We ran MACE-MPA-0 (machine-learned potential) on tetragonal Al<sub>5</sub>As<sub>3</sub>P<sub>2</sub> in I-4m2 and found that its C44 is 53.23 GPa, its Voigt-Reuss-Hill Poisson ratio ν<sub>VRH</sub> is 0.311, its estimated Vickers hardness (empirical correlation) is 5.812 GPa, its polycrystalline longitudinal sound velocity is 6.676 km/s, its polycrystalline transverse sound velocity is 3.499 km/s and its θ<sub>D</sub> from elastic constants is 414.1 K. When TiVRuC in P-3m1 is calculated with MACE-MPA-0 (machine-learned potential), the C44 is 39.29 GPa, the Voigt-Reuss-Hill Poisson ratio ν<sub>VRH</sub> is 0.359, the polycrystalline longitudinal sound velocity is 6.541 km/s, the polycrystalline transverse sound velocity is 3.068 km/s and the θ<sub>D</sub> from elastic constants is 446.7 K. When CaIrGaAl in R3m is calculated with PET-OMAD-S (machine-learned potential), the C44 is 19.41 GPa, the Voigt-Reuss-Hill Poisson ratio ν<sub>VRH</sub> is 0.304, the polycrystalline longitudinal sound velocity is 3.897 km/s, the polycrystalline transverse sound velocity is 2.066 km/s and the θ<sub>D</sub> from elastic constants is 251.0 K. When hexagonal AlAu<sub>2</sub>Zr in P6<sub>3</sub>/mmc is calculated with EAM (force field), the C44 is 15.85 GPa, the Voigt-Reuss-Hill Poisson ratio ν<sub>VRH</sub> is 0.431, the polycrystalline longitudinal sound velocity is 3.297 km/s, the polycrystalline transverse sound velocity is 1.144 km/s and the θ<sub>D</sub> from elastic constants is 142.1 K. When tetragonal Mn<sub>4</sub>Mo in I4/m is calculated with MACE-MPA-0 (machine-learned potential), the C44 is 99.55 GPa, the Voigt-Reuss-Hill Poisson ratio ν<sub>VRH</sub> is 0.267, the polycrystalline longitudinal sound velocity is 4.785 km/s, the polycrystalline transverse sound velocity is 2.697 km/s and the θ<sub>D</sub> from elastic constants is 387.6 K. We ran PET-OMat-S (machine-learned potential) on rhombohedral AsGa<sub>5</sub>N<sub>2</sub>Sb<sub>2</sub> in R3m and found that its C44 is 23.58 GPa, its Voigt-Reuss-Hill Poisson ratio ν<sub>VRH</sub> is 0.382, its polycrystalline longitudinal sound velocity is 3.732 km/s, its polycrystalline transverse sound velocity is 1.634 km/s and its θ<sub>D</sub> from elastic constants is 199.8 K. When tetragonal CaCd<sub>2</sub>Te<sub>4</sub>Zn in I-4 is calculated with PET-MAD-S 1.6 (machine-learned potential), the C44 is 14.82 GPa, the Voigt-Reuss-Hill Poisson ratio ν<sub>VRH</sub> is 0.366, the polycrystalline longitudinal sound velocity is 3.279 km/s, the polycrystalline transverse sound velocity is 1.505 km/s and the θ<sub>D</sub> from elastic constants is 153.8 K. We ran PET-OMAD-S (machine-learned potential) on tetragonal BaBi<sub>2</sub>Na<sub>2</sub>Sr in P-4m2 and found that its C44 is 6.91 GPa, its Voigt-Reuss-Hill Poisson ratio ν<sub>VRH</sub> is 0.318, its polycrystalline longitudinal sound velocity is 2.433 km/s, its polycrystalline transverse sound velocity is 1.257 km/s and its θ<sub>D</sub> from elastic constants is 122.4 K. We ran PET-OMat-S (machine-learned potential) on tetragonal Al<sub>5</sub>As<sub>2</sub>P<sub>3</sub> in I-4m2 and found that its C44 is 55.43 GPa, its Voigt-Reuss-Hill Poisson ratio ν<sub>VRH</sub> is 0.260, its estimated Vickers hardness (empirical correlation) is 6.533 GPa, its polycrystalline longitudinal sound velocity is 6.822 km/s, its polycrystalline transverse sound velocity is 3.886 km/s and its θ<sub>D</sub> from elastic constants is 459.7 K. When trigonal CoLaO<sub>6</sub>Po in P312 is calculated with PET-MAD-S 1.6 (machine-learned potential), the C44 is 54.28 GPa, the Voigt-Reuss-Hill Poisson ratio ν<sub>VRH</sub> is 0.329, the polycrystalline longitudinal sound velocity is 5.514 km/s, the polycrystalline transverse sound velocity is 2.786 km/s and the θ<sub>D</sub> from elastic constants is 389.5 K. We ran PET-OMAD-S+D3(BJ) (machine-learned potential) on tetragonal Al<sub>2</sub>CS in P-4m2 and found that its C44 is 79.24 GPa, its Voigt-Reuss-Hill Poisson ratio ν<sub>VRH</sub> is 0.276, its polycrystalline longitudinal sound velocity is 8.660 km/s, its polycrystalline transverse sound velocity is 4.816 km/s and its θ<sub>D</sub> from elastic constants is 649.8 K. We ran MACE-MPA-0+D3(BJ) (machine-learned potential) on tetragonal HfLuO<sub>6</sub>Ta in P4<sub>2</sub>nm and found that its C44 is 85.23 GPa and its Voigt-Reuss-Hill Poisson ratio ν<sub>VRH</sub> is 0.309. When trigonal Al<sub>8</sub>HfZr<sub>3</sub> in P3m1 is calculated with MACE-MPA-0 (machine-learned potential), the C44 is 78.76 GPa, the Voigt-Reuss-Hill Poisson ratio ν<sub>VRH</sub> is 0.253, the polycrystalline longitudinal sound velocity is 6.907 km/s, the polycrystalline transverse sound velocity is 3.971 km/s and the θ<sub>D</sub> from elastic constants is 504.5 K. We ran MACE-MPA-0 (machine-learned potential) on trigonal C<sub>2</sub>Ga<sub>2</sub>MoTa<sub>3</sub> in P3m1 and found that its C44 is 118.7 GPa, its Voigt-Reuss-Hill Poisson ratio ν<sub>VRH</sub> is 0.264, its polycrystalline longitudinal sound velocity is 5.146 km/s, its polycrystalline transverse sound velocity is 2.916 km/s and its θ<sub>D</sub> from elastic constants is 399.1 K. We ran MACE-MPA-0 (machine-learned potential) on SrZrSO6 in P312 and found that its C44 is 34.05 GPa, its Voigt-Reuss-Hill Poisson ratio ν<sub>VRH</sub> is 0.304, its polycrystalline longitudinal sound velocity is 6.064 km/s, its polycrystalline transverse sound velocity is 3.219 km/s and its θ<sub>D</sub> from elastic constants is 449.6 K. When HgZn5S3Se3 in P3m1 is calculated with PET-OMat-S+D3(BJ) (machine-learned potential), the C44 is 23.83 GPa, the Voigt-Reuss-Hill Poisson ratio ν<sub>VRH</sub> is 0.320, the polycrystalline longitudinal sound velocity is 4.314 km/s, the polycrystalline transverse sound velocity is 2.221 km/s and the θ<sub>D</sub> from elastic constants is 264.0 K. When cubic InNi<sub>2</sub>Ta in Fm-3m is calculated with DFT (PBEsol), the C44 is 98.16 GPa, the Drude plasma energy ħω_p averaged over directions is 3.970 eV, the orientationally averaged ρλ figure of merit is 12.91 10⁻¹⁶ Ω m², the Voigt-Reuss-Hill Poisson ratio ν<sub>VRH</sub> is 0.360, the polycrystalline longitudinal sound velocity is 4.781 km/s and the polycrystalline transverse sound velocity is 2.233 km/s. We ran PET-MAD-S 1.6 (machine-learned potential) on tetragonal GaTaTiZn in I-4m2 and found that its C44 is 127.9 GPa, its Voigt-Reuss-Hill Poisson ratio ν<sub>VRH</sub> is 0.268, its polycrystalline longitudinal sound velocity is 4.810 km/s, its polycrystalline transverse sound velocity is 2.708 km/s and its θ<sub>D</sub> from elastic constants is 359.4 K. When rhombohedral MnNb<sub>3</sub>Ta<sub>2</sub> in R-3m is calculated with MACE-MPA-0 (machine-learned potential), the C44 is 44.67 GPa, the Voigt-Reuss-Hill Poisson ratio ν<sub>VRH</sub> is 0.368, the polycrystalline longitudinal sound velocity is 4.804 km/s, the polycrystalline transverse sound velocity is 2.194 km/s and the θ<sub>D</sub> from elastic constants is 283.9 K. We ran PET-OMAD-S (machine-learned potential) on hexagonal Ru<sub>5</sub>W in P-62m and found that its C44 is 146.4 GPa, its Voigt-Reuss-Hill Poisson ratio ν<sub>VRH</sub> is 0.289, its polycrystalline longitudinal sound velocity is 6.163 km/s, its polycrystalline transverse sound velocity is 3.356 km/s and its θ<sub>D</sub> from elastic constants is 465.9 K. When tetragonal C<sub>4</sub>HfNb<sub>2</sub>V in I4/mmm is calculated with PET-MAD-S 1.6 (machine-learned potential), the C44 is 132.6 GPa, the Voigt-Reuss-Hill Poisson ratio ν<sub>VRH</sub> is 0.230, the polycrystalline longitudinal sound velocity is 7.445 km/s, the polycrystalline transverse sound velocity is 4.410 km/s and the θ<sub>D</sub> from elastic constants is 654.0 K. When tetragonal AlCInSc<sub>2</sub> in P4/mmm is calculated with PET-OMAD-S (machine-learned potential), the C44 is 84.99 GPa, the Voigt-Reuss-Hill Poisson ratio ν<sub>VRH</sub> is 0.209, the polycrystalline longitudinal sound velocity is 6.532 km/s, the polycrystalline transverse sound velocity is 3.963 km/s and the θ<sub>D</sub> from elastic constants is 510.3 K. When CaScCu2Ga2 in P-3m1 is calculated with SevenNet-0 (machine-learned potential), the C44 is 16.11 GPa, the Voigt-Reuss-Hill Poisson ratio ν<sub>VRH</sub> is 0.336, the polycrystalline longitudinal sound velocity is 4.081 km/s, the polycrystalline transverse sound velocity is 2.031 km/s and the θ<sub>D</sub> from elastic constants is 254.8 K. We ran PET-OMat-S (machine-learned potential) on tetragonal PdRu<sub>3</sub>Y<sub>4</sub> in P4/mmm and found that its C44 is 32.47 GPa, its Voigt-Reuss-Hill Poisson ratio ν<sub>VRH</sub> is 0.333, its polycrystalline longitudinal sound velocity is 4.461 km/s, its polycrystalline transverse sound velocity is 2.232 km/s and its θ<sub>D</sub> from elastic constants is 274.0 K.